According to PET-OMat-S (machine-learned potential), the Mg-Pd-Al compound MgPd5Al4 in P4/mmm has an average volume per atom of 14.9 Å^3/atom. According to PET-OMAD-S (machine-learned potential), the indium gallium aluminum oxide In2GaAlO6 in P-6m2 (at 5 GPa) has an average volume per atom of 11.0 Å^3/atom.